{"formula": "dehydrated a-SiO2 (1.4 free OH nm⁻², strained and exposed Si)", "case": "reaction HfCl4 → HfCl3* + Cl* at a full inhibitor layer of butanethiol (bound by BuSH → C4H9S* + H*; 0.7 per nm²), lateral cell area 1.45 nm², under 10 Pa of gas", "xc": "transition-state theory on HSE06-D3(BJ)//r²SCAN+rVV10", "remark": "not checked against measurements; from a constrained structure, not a true saddle; one patch of a glass that a learned potential made; the slab has a lower form; with estimated vibrations", "log k (base 10, k in s⁻¹) for the surface reaction from the adsorbed state at 250 °C": 12.1}